| Compound | System | Theory | Remark | Result |
|---|---|---|---|---|
| tungsten (110) surface with an ordered (2×1) oxygen adlayer in three-fold hollows at half-monolayer coverage | reaction MoO2Cl2 → MoOCl2* + O* at a full inhibitor layer of aniline (bound by aniline → C6H6N* + ½ H2; 3.5 per nm²), 1.70 nm² periodic slab model | rev-vdW-DF2//r²SCAN+rVV10 | not checked against measurements; the top may be a constrained point on the way into the layer | energy of the transition state with respect to the separated reactants 0.66 eV; inhibitor-induced shift in transition-state energy (inhibited minus uninhibited surface, each at its best site) 2.47 eV |
| a-InGaZnO4 with an OH site density of 6.9 sites/nm² | reaction O-H* + RuCp2 → O-Ru(C5H5)* + CpH (RuCp2 = bis(cyclopentadienyl)ruthenium), 1.16 nm² surface unit cell, gas-phase pressure of 10 Pa | transition-state theory on optB88-vdW//r²SCAN+rVV10 | r2SCAN+rVV10 missed its lab check on sticking probabilities; one patch of a glass that a learned potential made; the slab has a lower form; with estimated vibrations | log10(k/s⁻¹) from the adsorbed state at 250 °C -4.6 |
| disordered RuO2 layer on Ru(0001), with 3.8 OH per nm² (a model of ruthenium's native oxide), carrying the product of O-H* + RuO4 → O-RuO3(OH)* | reaction RuO3(OH)* + H2 → (RuO3(OH)·H2)* (with its H-H bond parted), 1.57 nm² periodic slab model | optB88-vdW//r²SCAN+rVV10 | not checked against measurements; its electronic state is in doubt; one patch of a glass that a learned potential made; the reference surface relaxed to a lower form; the surface rearranged as it relaxed | activation barrier from the adsorbed state 0.92 eV; energy of the transition state with respect to the separated reactants 0.93 eV; ΔE_rxn (separated reactants → adsorbed products) -1.66 eV |
| amorphous HfO2 with 6.7 OH per nm² | tetrakis(dimethylamido)hafnium adsorbed on a full inhibitor layer of phenylphosphonic acid (bound by PhPO3H2 + OH* → PC6H5O3* + H* + H2O; 3.3 per nm²), 1.19 nm² cell, gas at 10 Pa | transition-state theory on optB88-vdW//r²SCAN+rVV10 | not checked against measurements; one patch of a glass that a learned potential made; with estimated vibrations | log10 of the equilibrium site occupancy (fraction of sites) by the intact molecule at 250 °C, neglecting reactions -3.7 |
| wurtzite ZnO(0001) surface hydroxylated with 5.6 OH/nm² at bridging sites | tricarbonyl(2,3-dimethylbutadiene)ruthenium adsorbed, 1.08 nm² periodic slab model | transition-state theory on r²SCAN+rVV10 | not checked against measurements; a lower, reacted state exists; the polar slab has an unscreened field | Arrhenius desorption activation energy of the intact molecule at 250 °C 0.74 eV; log10 of the pre-exponential factor for molecular desorption in s⁻¹ at 250 °C 17.9; lg(k_des/s⁻¹), molecular desorption, T = 150 °C 9.0; lg(k_des/s⁻¹), molecular desorption, T = 250 °C 10.8; lg(k_des/s⁻¹), molecular desorption, T = 350 °C 11.9; lg(k_des/s⁻¹), molecular desorption, T = 450 °C 12.7 |
| bare Cu(111) surface | reaction [C4H9S]* + TiI4 → I* + [C4H9S]TiI3 at a full inhibitor layer of butanethiol (bound by BuSH → C4H9S* + ½ H2; 6.1 per nm²), less one molecule per cell,, 1.48 nm² surface unit cell, gas-phase pressure of 10 Pa | transition-state theory on optB88-vdW//r²SCAN+rVV10 | not checked against measurements; from a constrained structure, not a true saddle; the top may be a constrained point on the way into the layer; with estimated vibrations | Arrhenius activation energy of the reaction from the adsorbed state at 400 °C 2.01 eV; log10(k/s⁻¹) from the adsorbed state at 400 °C -1.9; log10 kr (reverse reaction, kr in s⁻¹) at 400 °C -1.7; log10 of the reaction probability at 400 °C -12.5 |
| clean TiN(100) surface | reaction [C4H9S]* + AlH3(NMe3) → H* + [C4H9S]AlH2(NMe3) (AlH3(NMe3) = trihydrido(trimethylamine)aluminium) at a full inhibitor layer of butanethiol (bound by BuSH → C4H9S* + ½ H2; 5.6 per nm²), less one molecule per cell,, 1.78 nm² surface unit cell, gas-phase pressure of 10 Pa | transition-state theory on rev-vdW-DF2//r²SCAN+rVV10 | not checked against measurements; from a constrained structure, not a true saddle; its electronic state is in doubt; the products lie above the transition state; the reference layer relaxed to a lower form; the top may be a constrained point on the way into the layer; with estimated vibrations | Arrhenius activation energy of the reaction from the adsorbed state at 250 °C 0.61 eV; log10(k/s⁻¹) from the adsorbed state at 250 °C 6.2 |
| clean NiAl(110) surface | reaction [C4H9S]* + Hf(NMe2)4 → NMe2* + [C4H9S]Hf(NMe2)3 (Hf(NMe2)4 = tetrakis(dimethylamido)hafnium) at a full inhibitor layer of butanethiol (bound by BuSH → C4H9S* + ½ H2; 6.5 per nm²), less one molecule per cell,, 0.92 nm² surface unit cell, gas-phase pressure of 10 Pa | transition-state theory on optB88-vdW//r²SCAN+rVV10 | not checked against measurements; a lower path may exist; a surface atom is drawn up, over an unknown barrier; an inhibitor lifts off the surface, over an unknown barrier; from a constrained structure, not a true saddle; the final products' energy is unknown; the reference layer relaxed to a lower form; with estimated vibrations | log10 of the net turnover frequency in s⁻¹ at 150 °C, neglecting competing reactions -26.8; log10 of the net turnover frequency in s⁻¹ at 250 °C, neglecting competing reactions -23.0; log10 of the net turnover frequency in s⁻¹ at 350 °C, neglecting competing reactions -20.4 |
| 2×1 reconstruction of Si(100) with one NH2 and one H coadsorbed on each dimer and NH2 at the same end of every dimer in a row | reaction [C4H9S]* + Ru(tmm)(CO)3 → [C4H9S]Ru(tmm)(CO)2* + CO (Ru(tmm)(CO)3 = tricarbonyl(trimethylenemethane)ruthenium) at a full inhibitor layer of butanethiol (bound by BuSH + NH2* → C4H9S* + NH3; 3.4 per nm²), 1.18 nm² periodic slab model | HSE06-D3(BJ)//r²SCAN+rVV10 | not checked against measurements; a spectator ligand has slipped on or left its metal; an unconfirmed saddle | energy of the transition state with respect to the separated reactants 1.71 eV; activation barrier from the adsorbed state 2.19 eV |
| bare Co(0001) | reaction Ru(acac)3 → Ru(acac)2* + acac* (Ru(acac)3 = tris(acetylacetonato)ruthenium), 1.47 nm² cell | optB88-vdW//r²SCAN+rVV10 | r2SCAN+rVV10 missed its lab check on barriers; crowded by its periodic images; from a constrained structure, not a true saddle; the adsorbed molecule has a nearly broken bond | activation barrier from the adsorbed state 0.45 eV |
| Mo(110), with half a layer of O in threefold hollows (2×1) | reaction Ru(tmm)(CO)3 → RuC6H6O2* + CO* (Ru(tmm)(CO)3 = tricarbonyl(trimethylenemethane)ruthenium) at a full inhibitor layer of aniline (bound by aniline → C6H6N* + ½ H2; 3.9 per nm²), 1.82 nm² cell | r²SCAN+rVV10 | not checked against measurements; the inhibitors move aside, over an unknown barrier | ΔE_rxn (separated reactants → adsorbed products) 1.63 eV |
| a-Si3N4 with 4.3 NH2/nm² and 4.3 NH/nm² | Mo(C6H6)2 adsorbed on a full inhibitor layer of acetylacetone (enol) (bound by Hacac + NH2* → C5H7O2* + NH3; 3.4 per nm²), 1.16 nm² periodic slab model | transition-state theory on r²SCAN+rVV10 | not checked against measurements; a structure isn't fully relaxed; one patch of a glass that a learned potential made; the slab has a lower form; with estimated vibrations | Arrhenius desorption activation energy of the intact molecule at 250 °C 0.51 eV; log10 of the pre-exponential factor for molecular desorption in s⁻¹ at 250 °C 16.4; lg(k_des/s⁻¹), molecular desorption, T = 150 °C 10.3; lg(k_des/s⁻¹), molecular desorption, T = 250 °C 11.5; lg(k_des/s⁻¹), molecular desorption, T = 350 °C 12.3 |
| amorphous SiO2 with 4.1 OH per nm² | reaction O-[C6H15Si]* + Ru(EtCp)2 → O-Ru(EtCp)* + [C6H15Si]EtCp (Ru(EtCp)2 = bis(ethylcyclopentadienyl)ruthenium) at a full inhibitor layer of (tert-butyl)(dimethylamino)dimethylsilane (bound by SiMe2(tBu)(NMe2) + H* → SiC6H15* + C2H7N; 2.1 per nm²), less one molecule per cell,, 1.45 nm² cell | ωB97M-V//r²SCAN+rVV10 | not checked against measurements; from a constrained structure, not a true saddle; one patch of a glass that a learned potential made; the slab has a lower form | energy of the transition state with respect to the separated reactants 4.13 eV; activation barrier from the adsorbed state 5.19 eV |
| bare NiSi(010) surface, indexed in Pnma with b as the shortest axis | bis(ethylcyclopentadienyl)ruthenium adsorbed on a full inhibitor layer of (dimethylamino)trimethylsilane (bound by SiMe3(NMe2) → SiC5H14N* + ½ H2; 0.9 per nm²), 1.13 nm² periodic slab model | optB88-vdW//r²SCAN+rVV10 | not checked against measurements; the slab has a lower form | adsorption energy of the intact molecule, negative when bound -1.43 eV |
| bare Ru(0001) surface | reaction [C5H9O2]* + HfCl4 → Cl* + [C5H9O2]HfCl3* at a full inhibitor layer of pivalic acid (bound by tBuCOOH → C5H9O2* + ½ H2; 3.8 per nm²), 1.57 nm² surface unit cell, gas-phase pressure of 10 Pa | transition-state theory on optB88-vdW//r²SCAN+rVV10 | not checked against measurements; from a constrained structure, not a true saddle; the top may be a constrained point on the way into the layer; with estimated vibrations | log10(k/s⁻¹) from the adsorbed state at 250 °C 1.5 |
| Cu2O(100) with 5.6 bridging OH per nm² (a model of copper's native oxide), carrying the product of Mo(cht)(CO)3 → Mo(cht)(CO)2* + CO | reaction Mo(cht)(CO)2* + H2 → Mo(cht)(CO)(H2)* + CO, 1.43 nm² cell | optB88-vdW//r²SCAN+rVV10 | not checked against measurements; an unconfirmed saddle; the adsorbed and transition states count from slightly different forms of the surface | activation barrier from the adsorbed state 1.29 eV |